Computed values

We ran r2SCAN on Pd3Ag4 (C2/m) and found that its palladium 4d occupation number per atom is 9.5, its barycentre of the filled part of the Pd 4d band referenced to the Fermi energy is -2.07 eV, its silver 4d occupation number per atom is 9.9 and its barycentre of the filled part of the Ag 4d band referenced to the Fermi energy is -4.42 eV. When Cd<sub>3</sub>BeO<sub>4</sub> (Pmn2<sub>1</sub>) is calculated with r2SCAN, the average Bader volume of Cd is 16.4 Å3, the average Bader volume of Be is 1.4 Å3 and the average Bader volume of O is 13.7 Å3. We ran r2SCAN on La2Pt3AgGa4 (P-4m2) and found that its R at λ = 450 nm is 51 %, its R at λ = 550 nm is 53 %, its R at λ = 633 nm is 61 % and its R at λ = 650 nm is 63 %. We ran r2SCAN on Mg<sub>2</sub>Pt<sub>3</sub>Ga (R-3m) and found that its platinum 5d occupation number per atom is 9.2, its barycentre of the filled part of the Pt 5d band referenced to the Fermi energy is -3.44 eV, its gallium 4s occupation number per atom is 1.3, its barycentre of the filled part of the Ga 4s band referenced to the Fermi energy is -7.32 eV, its gallium 4p occupation number per atom is 2.5 and its barycentre of the filled part of the Ga 4p band referenced to the Fermi energy is -4.36 eV. We ran r2SCAN on La2OsRhAs2O2 (P-4m2) and found that its formation energy is -2.07 eV per atom. When Y<sub>3</sub>AlC<sub>3</sub> (Pmma) is calculated with r2SCAN+rVV10, the mean Bader charge on yttrium atoms is 1.72 e, the mean Bader charge on aluminum atoms is -0.34 e and the mean Bader charge on carbon atoms is -1.61 e. We ran r2SCAN on V<sub>2</sub>NiSi (P4/mmm) and found that its colour parameter L* is 78, its redness (a*) is 3, its b* value is 3 and its colour coordinate C* (CIELAB) is 5. When Tl<sub>3</sub>ZnCl<sub>5</sub> (I4/mcm) is calculated with HSE06, the theoretical band gap is 4.06 eV. We ran r2SCAN on SrAu(SeO<sub>3</sub>)<sub>2</sub> (C2/c) and found that its average Bader volume of Sr is 17.5 Å3, its average Bader volume of Au is 21.8 Å3, its average Bader volume of Se is 15.3 Å3 and its average Bader volume of O is 16.0 Å3. We ran r2SCAN on Fe<sub>5</sub>NiPt<sub>6</sub> (Cmmm) and found that its magnitude of m<sub>s</sub>(Ni) with SOC is 0.92 μ_B, its magnitude of m<sub>s</sub>(Pt) with SOC is 0.44 μ_B and its total spin moment M<sub>spin</sub> with spin–orbit coupling (SOC) is 19.72 μB per formula unit. When AgUSe<sub>3</sub> (R-3) is calculated with r2SCAN+rVV10, the m*<sub>DOS</sub> (electrons) is 8.4 mₑ, the CB effective density of states at 300 K is 6.1e+20 per cm³, the energy distance to the next-lowest conduction band with the same spin orientation is 0.02 eV, the hole mass is 1.7 mₑ, the valence band DOS mass is 6.1 mₑ and the effective valence band density of states (300 K) is 3.8e+20 per cm³. We ran r2SCAN on Hf<sub>3</sub>Ir<sub>2</sub>Ga<sub>3</sub> (P-62m) and found that its first-neighbor distance r(Hf–Ir) is 2.71 angstrom and its first-neighbor distance r(Ir–Ga) is 2.84 angstrom. We ran r2SCAN+rVV10 on NiBi<sub>3</sub>Te (P2<sub>1</sub>/m) and found that its Fermi-level density of states is 0.37 per eV per atom. When Ba<sub>2</sub>IrPdGe (P4/nmm) is calculated with r2SCAN, the real part of the dielectric function at 633 nm is 3.6 and the imaginary part of the relative permittivity at 633 nm is 13. We ran r2SCAN on BaSrGe<sub>3</sub> (Cmcm) and found that its second-order elastic constant C<sub>11</sub> is 80.0 GPa, its second-order elastic constant C<sub>12</sub> is 30.2 GPa, its second-order elastic constant C<sub>13</sub> is 29.8 GPa, its second-order elastic constant C<sub>22</sub> is 36.2 GPa, its second-order elastic constant C<sub>23</sub> is 29.3 GPa and its second-order elastic constant C<sub>33</sub> is 76.2 GPa. We ran r2SCAN on BaMgGa (P-62m) and found that its plasma frequency is 1.45 eV, its rms band velocity at the Fermi level is 2.49 ×10⁵ m/s, its λ × ρ<sub>0</sub> is 68.3 ×10⁻¹⁶ Ω m², its minimum plasma energy ħω_p is 1.36 eV, its plasma frequency along the direction where it is highest is 1.62 eV and its resistivity × MFP along the best axis is 52.6 ×10⁻¹⁶ Ω m². We ran r2SCAN+rVV10 shifted to the HSE06 gap on AlSCl (C2/m) and found that its refractive index n (λ → ∞) is 1.91, its clamped-ion dielectric permittivity ε(∞) is 3.63, its refractive index at a wavelength of 589 nm is 1.95, its double refraction at long wavelengths is 0.057, its birefringence at 589 nm is 0.064 and its Abbe coefficient is 33. We ran r2SCAN on cubic double perovskite NaBa<sub>2</sub>OsO<sub>6</sub> and found that its 400–700 nm absorption cross section per volume of a sphere in water in the small-particle limit is 6.8 μm²/μm³ and its 700–1350 nm absorption cross section per volume of a sphere in water in the small-particle limit is 0.18 μm²/μm³. When Ba<sub>2</sub>LaNbO<sub>6</sub> (P2<sub>1</sub>/c) is calculated with r2SCAN, the first-neighbor distance r(Nb–O) is 2.00 angstrom, the first-neighbor distance r(La–O) is 2.39 angstrom and the first-neighbor distance r(Ba–O) is 2.70 angstrom. When Sc<sub>2</sub>PtIn<sub>8</sub> (P4/mmm) is calculated with r2SCAN, the formation energy is -0.44 eV per atom. When PuVO3 (P21/c) is calculated with r2SCAN+U, the plutonium 6d occupation number per atom is 1.2, the occupied Pu 6d band centre relative to the VBM is -5.18 eV, the plutonium 5f occupation number per atom is 5.2, the occupied Pu 5f band centre relative to the VBM is -0.97 eV, the vanadium 3d occupation number per atom is 3.1 and the occupied V 3d band centre relative to the VBM is -2.80 eV. When ordered Ba<sub>0.5</sub>Sr<sub>2.5</sub>Bi<sub>2</sub> (C2/m) is calculated with r2SCAN+rVV10, the solar-weighted absorptance of an optically thick sample is 66 %, the luminous transmittance of a 10 nm thick film is 39 %, the width of the hyperbolic region is 0.00 eV and the average interband dielectric loss factor ε″ over the 800–2500 nm band is 2.2. We ran r2SCAN on Sr<sub>3</sub>Rh<sub>4</sub>Sb<sub>4</sub> (Immm) and found that its second-order elastic constant C<sub>44</sub> is 32.8 GPa, its second-order elastic constant C<sub>55</sub> is 31.3 GPa and its second-order elastic constant C<sub>66</sub> is 17.5 GPa. When CuAuZnAl (F-43m) is calculated with r2SCAN, the bulk modulus K is 140 GPa. We ran r2SCAN+U on Li5VCl8 (Cmmm) and found that its average Bader volume of Li is 3.6 Å3, its average Bader volume of V is 9.3 Å3 and its average Bader volume of Cl is 29.9 Å3. When NbW<sub>2</sub>Fe<sub>9</sub> (R-3m) is calculated with r2SCAN, the niobium 4d occupation number per atom is 4.3, the barycentre of the filled part of the Nb 4d band referenced to the Fermi energy is -2.61 eV, the tungsten 5d occupation number per atom is 5.1, the barycentre of the filled part of the W 5d band referenced to the Fermi energy is -2.68 eV, the iron 3d occupation number per atom is 6.7 and the barycentre of the filled part of the Fe 3d band referenced to the Fermi energy is -2.71 eV. When Ca<sub>3</sub>Ru (Pnma) is calculated with r2SCAN, the colour parameter L* is 79, the redness (a*) is 1, the b* value is 0.00 and the colour coordinate C* (CIELAB) is 1. We ran r2SCAN+rVV10 shifted to the HSE06 gap on NO2F (P21/c) and found that its n(589 nm) at 49° from c is 1.44, its refractive index n along [010] at λ = 589 nm is 1.63 and its refractive index n at 35° from [100] (λ = 589 nm) is 1.68. We ran r2SCAN+rVV10 on CoNSe (C2/m) and found that its magnetic moment per atom is 0.00 μB/atom. We ran r2SCAN on Rb2SrCd2O4 (C2/m) and found that its rubidium 4p occupation number per atom is 6.0, its occupied Rb 4p band centre relative to the VBM is -9.98 eV, its cadmium 4d occupation number per atom is 9.9, its occupied Cd 4d band centre relative to the VBM is -6.86 eV, its oxygen 2p occupation number per atom is 5.3 and its occupied O 2p band centre relative to the VBM is -1.12 eV. We ran r2SCAN+rVV10 on AgCuIn<sub>2</sub>Se<sub>4</sub> (I-4) and found that its mean Bader charge on silver atoms is 0.30 e, its mean Bader charge on copper atoms is 0.43 e, its mean Bader charge on indium atoms is 1.12 e and its mean Bader charge on selenium atoms is -0.74 e. We ran r2SCAN on CuMg<sub>30</sub>AlO<sub>32</sub> (P4/mmm) and found that its mean Bader charge on copper atoms is 0.63 e, its mean Bader charge on magnesium atoms is 1.74 e, its mean Bader charge on aluminum atoms is 2.57 e and its mean Bader charge on oxygen atoms is -1.73 e.